With DFT-PBEsol, we obtain for Cd3Zn2SeTe4 (I-4m2) an elastic Debye temperature of 184.4 K.

With DFT-PBEsol, we obtain for an I_S center (site 3 of 3) in monoclinic dicopper tin trisulfide (Cu2SnS3) (Cc, monoclinic) (1 in 18) (remark: doubtful: the moment doesn't fit the electron count, so bands are partly filled on this k-mesh) a theoretical gap between filled and empty levels of 0.000 eV.

With DFT-HSE06, we obtain for the monoclinic N6TiY5(010) surface (C2/m, monoclinic) (15.1 Å film) (remark: doubtful: it includes the strain energy of another functional's geometry) a surface energy of 1.9 J/m².

With DFT-PBEsol, we obtain for Rh substituting for Ir in α-Li2IrO3 (C2/m) (1 in 6) a substitution energy of -0.2 eV.